Calculated properties

butanal adsorbed on bare Mo(110) (coverage 0.89 per nm², intact) was studied in rev-vdW-DF2, where its shortest interfacial O-Mo bond, adsorbate O to substrate Mo equals 2.10 Å.